DFT results

At the r2SCAN level, Hf2Nb2CN2 in Imm2 shows a calculated band gap of 0.0 eV.